Computed values

[MS2] zinc-blende niobium nitride [#216] (remark: doubtful: it includes the strain energy of another functional's geometry): total energy with respect to the P63/mmc structure (form 1) = 303.9 meV per atom